{"formula": "clean (0001) surface of ruthenium", "case": "surface Ru atom (bonded to 9 Ru, and to Xe of the adsorbate; level with the adsorbate-free surface's top heavy atom) beside reacted XeF2 (split into Xe (on Ru) and 2 × F (on Ru)), areal coverage of 0.99 per square nanometer", "xc": "r2SCAN ΔSCF on r2SCAN+rVV10 geometries", "remark": "its lab check passed, but had no case like this; other products may be lower", "BE(Ru 3d5/2) relative to the Fermi edge with single-line experimental calibration [eV]": 279.62, "binding energy offset of the ruthenium 3d5/2 photoemission peak from the substrate's own peak [eV]": -0.37, "initial-state part of BE(Ru 3d5/2) − BE(substrate Ru 3d5/2) [eV]": -0.33, "final-state (screening) contribution to the Ru 3d5/2 binding energy shift from the substrate line [eV]": -0.04}